Computed values

1. Ba₂Se₄Zr (space group I4/mmm): HSE06 calculated smallest direct band-gap energy Eg,dir 1.09 eV, calculated Eg^SOC 0.88 eV
2. GaLa₃Se₆ (space group Cmc2₁): r2SCAN+rVV10 shifted to the HSE06 gap calculated E_onset − Eg 0.20 eV, optical absorption edge at 10 μm⁻¹ (direct transitions only) 3.33 eV, direct absorption coefficient at 589 nm 0.00 per μm, photovoltaic efficiency limit of a 0.5 μm film from direct optical transitions 8.2 %
3. Ga₃PdPt₄Y₂ (space group P-4m2): r2SCAN per-atom electron population of the occupied Y(4d) states 1.9, Y 4d-band center vs. EF (occupied states) -2.98 eV, per-atom electron population of the occupied Pd(4d) states 9.3, Pd 4d-band center vs. EF (occupied states) -2.97 eV, per-atom electron population of the occupied Pt(5d) states 9.0, Pt 5d-band center vs. EF (occupied states) -3.70 eV
4. Cr2NiIr2 (space group C2/m): r2SCAN volume-specific absorption cross-section σ_abs/V of a small sphere in H₂O (400–700 nm) 8.5 μm²/μm³, volume-specific absorption cross-section σ_abs/V of a small sphere in H₂O (700–1350 nm) 2.3 μm²/μm³